First-principles data

When RaMn2O3 (space group Immm) is calculated with r2SCAN+U, the nearest-neighbour Mn–O distance is 2.07 Å and the nearest-neighbour Ra–O distance is 2.87 Å.
When Ni3Ir3Ga2 (space group Pmmm) is calculated with r²SCAN, the shortest Ni–Ni bond length is 2.51 Å, the nearest-neighbour Ni–Ir distance is 2.52 Å and the nearest-neighbour Ir–Ga distance is 2.53 Å.
When Ca3Pt4Al4 (space group I-43m) is calculated with r²SCAN, the nearest-neighbour Pt–Al distance is 2.43 Å and the nearest-neighbour Ca–Pt distance is 3.15 Å.
We ran r²SCAN on Sr2Zn5Si3 (space group P4mm) and found that its shortest Si–Si bond length is 2.42 Å, its nearest-neighbour Zn–Si distance is 2.48 Å and its nearest-neighbour Sr–Si distance is 3.23 Å.
When LaSeS (space group P4/nmm) is calculated with r²SCAN, the shortest Se–Se bond length is 2.93 Å and the nearest-neighbour La–S distance is 2.95 Å.
We ran r2SCAN+rVV10 on Ga2Te2Se (space group Cc) and found that its nearest-neighbour Ga–Se distance is 2.46 Å and its nearest-neighbour Ga–Te distance is 2.54 Å.
When Y2ZrIr4Ge3 (space group P-4m2) is calculated with r²SCAN, the nearest-neighbour Ir–Ge distance is 2.43 Å, the nearest-neighbour Zr–Ir distance is 2.64 Å and the nearest-neighbour Y–Ge distance is 3.12 Å.
When Au2Zn4Ga (space group C2/m) is calculated with r²SCAN, the nearest-neighbour Au–Zn distance is 2.56 Å and the nearest-neighbour Zn–Ga distance is 2.64 Å.
We ran r²SCAN on V3CrC (space group C2/m) and found that its nearest-neighbour V–C distance is 1.96 Å and its nearest-neighbour V–Cr distance is 2.43 Å.
We ran r2SCAN+rVV10 on SrHfSb2 (space group R-3m) and found that its nearest-neighbour Hf–Sb distance is 2.94 Å and its nearest-neighbour Sr–Sb distance is 3.28 Å.
We ran r2SCAN+rVV10 on LiSr2CeTe4 (space group P2/m) and found that its nearest-neighbour Li–Te distance is 3.13 Å, its nearest-neighbour Ce–Te distance is 3.16 Å and its nearest-neighbour Sr–Te distance is 3.29 Å.
We ran r²SCAN on RbCrIO6 (space group C2) and found that its nearest-neighbour Cr–O distance is 1.84 Å, its nearest-neighbour I–O distance is 1.87 Å and its nearest-neighbour Rb–O distance is 2.88 Å.